Q: What does DFT-PBE give for γ-SnF2 [P41212] (remark: doubtful: it includes the strain energy of another functional's geometry)?
A: The structural energy difference relative to the P212121 form is -2.27 meV per atom.